First-principles data

The zirconium–zirconium complex (Zr_Al–Zr_Al) in α-Al2O3 (space group R-3c, No. 167) (charge +1, spin 1/2, about D3 symmetry, nucleus: Al with 6 O at 1.84 to 1.97 Å, 3.27 Å from the atom with the most spin, mean of 6 alike) was studied in HSE06 (remark: the isotropic part lacks core polarization), where its principal ²⁷Al hyperfine coupling of smallest magnitude equals 0.33 MHz, its intermediate-magnitude principal value of the ²⁷Al hyperfine tensor equals 0.48 MHz and its largest-magnitude principal value of the ²⁷Al hyperfine tensor equals 1.30 MHz.
adsorbed HI on the Si-terminated (111) surface of NiSi2 at a preadsorbed Si coverage of 15.6 atoms nm⁻² (lateral cell area: 1.15 nm²) was studied in optB88-vdW//rev-vdW-DF2 (remark: the same calculation in rev-vdW-DF2 missed its lab check on clean surfaces; an adsorbed state may be short-lived), where its adsorption energy, with more negative values meaning stronger binding equals -0.28 eV and its adsorption energy penalty vs. the clean surface (positive = weaker binding) equals 0.04 eV.
Within rev-vdW-DF2//r2SCAN+rVV10, the removal of one surface atom as SiI2(g) on I/Si(111), coverage 2.6 I nm⁻², adsorbed on the clean 2×2 adatom/rest-atom reconstruction (A = 1.53 nm² per surface cell) (remark: not checked against measurements; a rebuilt layer, which a real surface needn't reach; an upper bound) is found to have a minimum removal energy over the sites sampled, any ligands coming from the surface of 4.54 eV.
Within r2SCAN, an O atom (bonded to 2 In and 1 Zn at 1.91 to 2.16 Å) in amorphous phase of In-Ga-Zn-O with 5:1:6 cation stoichiometry (non-defective cell, melt-quench realization 7) (remark: such values missed their lab check; a learned potential made the glass) is found to have an oxygen-17 quadrupolar coupling C_Q of 4.12 MHz and an asymmetry parameter of the nuclear quadrupole interaction of 0.64.
A Zn atom (bonded to 3 O and 1 H; to 4 O without the defect; 1.65 Å from the defect) at an O vacancy holding one H (charge -1; as H on metal; the missing O was bonded to 2 In and 1 Zn; nearest metals In at 1.8 Å, In at 1.9 Å, Zn at 2.2 Å, Ga at 3.3 Å and Zn at 3.5 Å) in a-InGaZnO4 obtained at a quenching rate of 3 K ps⁻¹ was studied in r2SCAN (remark: not checked against measurements; a learned potential made the glass; it may ionize in a larger cell; metals trap two of the electrons, and in HSE06 such forms are almost never as stable as charge +1; without the cell's charged background, about 0.2 eV higher per unit of positive charge; with the core hole its sign may differ), where its Zn 1s binding energy shift in the initial-state approximation, relative to the Zn mean in the pristine film equals 0.66 eV and its Zn 1s BE shift (initial state only, same atom, defective minus pristine) equals 0.10 eV.
Within r2SCAN, cubic rocksalt (B1) AlN with indium and lanthanum substituting 8.33% and 8.33% of the cations, respectively (zero stress, one Al40In4La4N48 special quasirandom structure (SQS)) (remark: not checked against measurements) is found to have a lattice parameter a of 4.290 Å.
Within HSE06-D3(BJ)//r2SCAN+rVV10, the reaction La-O-H* + Sn(NMe2)4 → La-O-Sn(NMe2)3* + HNMe2 (next cycle's ligand exchange; following O-H* + LaCp3 → O-La(C5H5)2* + CpH and then O-La(C5H5)2* + H2O → O-La(C5H5)(OH)* + CpH and then O-La(C5H5)(OH)* + H2O → O-La(OH)2* + CpH; the grafted La is bonded to two O and two OH of the surface) on (101) face of α-cristobalite (SiO2) bearing 4.9 single silanols (≡Si–OH) per square nanometre (lateral cell size 1.63 nm²) (remark: the reference surface relaxed to a lower form; the starting fragment isn't quite the equation's) is found to have an E_LUMO − E_vac of the slab after reaction, with any gaseous byproduct removed of -1.32 eV.
The etch step (*Ge)2(*SiCl)GeCl + Cl(g) → Ge-Cl-Si, with the radical bridging the two atoms whose bond has parted (Cl• breaking the Ge-Si dimer bond, from the Ge side) on Si0.5Ge0.5(100)-(2×1) slab with every dimer atom bonded to a single Cl (before the step the site Ge has bonds of 2.16 (to Cl), 2.44 and 2.45 (to Ge) and 2.47 Å (to Si), 1.22 nm² slab cell) was studied in r2SCAN+rVV10 (remark: not checked against measurements; one random arrangement of the alloy; without the halogen atom's spin-orbit coupling), where its adsorption energy E_ads prior to reaction, with negative values for exothermic adsorption equals -0.26 eV.
Within DD-RSH-CAM, palladium at an interstitial site (Pd_i) in ordered Hf0.5Zr0.5O2 (space group P21, No. 4) (ordered alloy) (remark: a lower state may be missing; this method missed its lab check on levels) is found to have a ZPL (e⁻ capture at q = +2) of 3.66 eV, a lattice reorganization energy λ (e⁻ capture, initial q = +2) of 1.43 eV, a ⟨ħω⟩ (e⁻ capture, initial q = +2) of 75 meV, a Huang–Rhys factor S (lower bound, electron capture, q = +2) of 18.9, a classical energy barrier to non-radiative electron capture by the defect in charge state +2 of 0.87 eV and an emission peak energy for radiative electron capture in charge state +2 of 2.23 eV.
The etch step (*Ge)2GeF2 → the surface without it + GeF2(g) (GeF2 leaving; once the site has reacted with 1 HF) on Ge(111) with a single hydrogen atom chemisorbed on each first-layer germanium atom (1.25 nm² slab model) was studied in r2SCAN+rVV10 (remark: the saddle covers only part of the step; the saddle may be that of another motion), where its zero point correction to the reaction barrier equals -0.06 eV.
A Si atom (bonded to 4 Si at 2.33 to 2.47 Å; 4.1 Å from the defect's centre; 5.2 Å into the Si from the interface) at interstitial H (charge -1; 7.4 Å into the Si from the interface) in a stack of Si4O5N2 on Si(001) was studied in r2SCAN ΔSCF on HSE06 geometries (remark: atoms' shifts narrowly missed their lab check; one small model of the interface; the frozen core made Si's shifts 12% too large in test molecules), where its change in the same atom's Si 2p binding energy on introducing the defect equals -0.71 eV.
a single adsorbed silver atom on (0001)-oriented ruthenium strained 3% in biaxial tension was studied in RPBE (remark: not checked against measurements), where its hopping barrier along the easiest diffusion direction equals 0.060 eV.
Within rev-vdW-DF2, AlH2I_ads → AlHI_ads + H_ads on aluminum-terminated Ni2Al3(10-11) (remark: this method puts whole depositions too far uphill) is found to have an energy of reaction with all species adsorbed separately of 0.10 eV.
lutetium-doped HfO2 in the polar Pca2_1 phase, Lu on 6.25% of cation sites with compensating V_O on 1.56% of O sites (ε_biax = +2%, (111) film, one Hf30Lu2O63 SQS, monodomain, axes: 1 long, 3 along P (P = 0 in fluorite)) was studied in r2SCAN (remark: not checked against measurements), where its C44 equals 81 GPa, its C55 equals 53 GPa and its C66 equals 101 GPa.
CHCHCHC adsorbed on Ru/Si-terminated CsCl-type RuSi(110) precovered with 14.4 Si per nm² (lateral cell area: 0.97 nm²) was studied in r2SCAN+rVV10//rev-vdW-DF2 (remark: the same calculation in rev-vdW-DF2 missed its lab check on clean surfaces; the surface itself rearranges), where its formation energy with CH4(g) and H2(g) as reference states equals 5.26 eV and its adsorption energy penalty vs. the clean surface (positive = weaker binding) equals -0.33 eV.
the elementary step cyclo[C(CHC)CH(O)CHCHCH]* → cyclo[C(CHC)CH(O)CHCCH]* + H* on the Rh(100) surface was studied in optB88-vdW//rev-vdW-DF2 (remark: the same calculation in rev-vdW-DF2 missed its lab check), where its forward activation barrier from the adsorbed reactant equals 1.07 eV.
Within r2SCAN, an extra Ar atom in amorphous Ru50Ta50 (in one cell, at the most stable site, with nearby atoms Ta 2.47, Ta 2.49, Ru 2.60, Ta 2.70, Ta 3.08 Å away) (remark: a learned potential made the glass) is found to have a lowest of the three normal-mode frequencies of argon in a rigid host of 139 cm⁻¹, a second-highest of the three vibrational frequencies of Ar in the frozen host of 219 cm⁻¹ and an ω_max of the three Ar vibrational modes in the frozen-host approximation of 299 cm⁻¹.
AlSb (F-43m) with Mg on 6.25% of the Al sites (1.1×10²¹ cm⁻³) (periodic array of neutral dopants, at the undoped r2SCAN+rVV10 lattice, no spin-orbit coupling) was studied in r2SCAN (remark: not checked against measurements), where its EV − EF equals 0.239 eV and its εc − εF equals 1.694 eV.
Within r2SCAN, Ti diffusion along the Σ5 twist grain boundary on the (001) plane of fcc Ir (remark: this method missed its lab check) is found to have an energy of Ti in the substitutional position above its ground-state configuration there of 0.00 eV, a substitutional titanium–iridium vacancy pair energy relative to the most stable titanium state there of 1.21 eV and a relative energy of the Ti interstitial or interstitialcy, referenced to the most stable Ti state there of 2.60 eV.
An O atom (bonded to 1 In and 2 Ga at 1.85 to 2.11 Å) in non-crystalline In-Ga oxide of metal composition In:Ga = 1:1 (non-defective cell, melt-quench realization 8) was studied in HSE06 on r2SCAN geometries (remark: such values missed their lab check; a learned potential made the glass), where its oxygen-17 quadrupolar coupling C_Q equals 6.42 MHz.
one P atom on suspended h-BN monolayer with 6 O atoms substituted at the rim of a four-atom vacancy made of one N and its three neighbours was studied in HSE06-D3(BJ) on r2SCAN+rVV10 geometries (remark: r2SCAN+rVV10 missed the one such barrier measured; partly strain, at r2SCAN+rVV10's lattice constant), where its ΔE from the free atom to the saddle point for through-sheet diffusion equals 1.80 eV and its relative energy of the penetration transition state, pristine-sheet adatom reference equals 1.97 eV.
Within r2SCAN, Zn on Al's site in PtAl2 (space group Fm-3m) (rich limits set by the pure elements or spontaneous vacancies, ignoring other compounds) (remark: not checked against measurements) is found to have a solution energy of Zn under Pt-rich conditions, relative to bulk Zn of -0.61 eV and a solution energy of Zn under Al-rich conditions, relative to bulk Zn of 0.84 eV.
The reaction Ga* + 3 F* + CF3COOH(g) → Ga vacancy + GaF2(CF3COO)(g) + HF(g) at a top Ga atom (originally bonded to 5 F) on 5-fold site on the GaF3(01-12) surface (A = 2.01 nm² per surface cell) was studied in HSE06-D3(BJ)//r2SCAN+rVV10 (remark: r2SCAN+rVV10 missed its lab check on which materials etch), where its energy of the overall reaction per atom removed equals 3.92 eV.
Within G0W0@ωB97X-D3(BJ)//ωB97X-D3(BJ), gaseous V(NtBu)I3 (name: (tert-butylimido)triiodovanadium) (remark: not checked against measurements) is found to have a binding energy of occupied level 7, counted from the highest, with levels of like energy grouped of 11.5 eV, a binding energy of occupied level 8, counted from the highest, with levels of like energy grouped of 13.0 eV, a binding energy of occupied level 9, counted from the highest, with levels of like energy grouped of 13.4 eV, a binding energy of occupied level 10, counted from the highest, with levels of like energy grouped of 13.7 eV, a binding energy of occupied level 11, counted from the highest, with levels of like energy grouped of 14.5 eV and a binding energy of occupied level 12, counted from the highest, with levels of like energy grouped of 15.9 eV.
A Cl atom (bonded to Cl) of intact adsorbed Cl2 on bare β-Si3N4(0001) (coverage 0.67 per nm²) was studied in PBEsol ΔSCF on r2SCAN+rVV10 geometries (remark: not checked against measurements; the surface is metastable, as it has a lower form; at best metastable, as a reacted form is lower; less sure, as electrons probably drifted into a level that the hole pulls down), where its Cl 2p3/2 BE shift (reference: Cl attached to Cl in Cl2 vapor) equals -3.52 eV.
the reaction MoO2I2* + H* → MoO2I* + HI* on Mo(321) precovered with 10.8 H per nm² (1.11 nm² cell) was studied in r2SCAN+rVV10//rev-vdW-DF2 (remark: the same calculation in rev-vdW-DF2 missed its lab check on clean surfaces' barriers; the layer rearranges into a higher form than its reference, and a lower one may exist; it may split as it lands; the path's real top is probably higher; only an estimate, as no saddle converged), where its activation barrier with respect to the separately adsorbed reactants equals 2.28 eV.
Within r2SCAN, a cadmium-site vacancy (V_Cd) in zincblende CdTe (total magnetic moment 1 μB for q = -1 and 0 μB for q = -2) (remark: one charge is never the lowest (negative U); this method missed its lab check) is found to have a (1-/2-) charge transition level above the VBM of 0.32 eV and a (1-/2-) charge transition level below the CBM of 0.85 eV.
The vacancy–tungsten complex (V_O–W_Hf) in monoclinic HfO2 (space group P21/c, No. 14) (charge 0, spin 1, on the O site with 4 Hf at a mean 2.20 Å, about C1 symmetry, nucleus: W with 6 O at 2.06 to 2.19 Å, part of the defect and with the most spin) was studied in HSE06 (remark: transition-metal guests' couplings missed their lab check; much of the isotropic part may be the PAW potential's error; the PAW potential made test molecules' isotropic parts too large; the orbital term is left out, and may be large; the isotropic part lacks core polarization; in a test radical the isotropic part was over 25% off the all-electron value), where its isotropic component of the ¹⁸³W hyperfine interaction equals -144 MHz.
monoclinic (P21/c) ZrO2 with Zn on 3.12% of the cation sites and compensating vacancies on 1.56% of the O sites (clamped to the polar phase's (001) plane at +2% biaxial strain, in its own lowest orientation, one quasi-random Zr31ZnO63 cell) was studied in r2SCAN+rVV10, where its ECN of Zn equals 5.3, its d_mean(Zn), bond length equals 2.109 Å, its ECN of Zr equals 6.6, its d_mean(Zr), bond length equals 2.136 Å, its ECN of O equals 3.4 and its d_mean(O), bond length equals 2.138 Å.
An ordered monolayer of the alcohol C12H26O (R-OH → RO* + H*, R = dodecyl, H* on a surface anion) on bare wurtzite ZnO(10-10) (3.98 molecules per nm², 2 per cell) was studied in optB88-vdW on rev-vdW-DF2 geometries (remark: this kind of calculation missed its lab check; such changes were mostly too negative; protons moved, so the layer isn't quite the equation's product), where its work function shift relative to the uncoated surface, from the vacuum potential step in the absence of band bending equals -0.99 eV.
Within r2SCAN+rVV10, W-on-Hf substitution near the interface between an amorphous HfO2 overlayer and a WSe2 monolayer (layer: amorphous HfO2, distance from interface 1: 3.4 Å, bonded atoms: 6 O) (remark: one site in one model; shallow levels aren't counted) is found to have an energetically favoured charge state with the Fermi level at the valence-band maximum of single-layer WSe2 of 2 e and a lowest-energy charge state when the Fermi level is at the conduction band edge of the WSe2 monolayer of 0.00 e.
interstitial hydrogen in amorphous gallium tin oxide (Ga:Sn = 1:1) (site-averaged) was studied in HSE06 (remark: a learned potential made the glass; not checked against measurements; in r2SCAN it would probably ionise first at some sites), where its minimum one-step diffusion barrier for H hopping between metal neighbors in the -1 charge state equals 1.16 eV.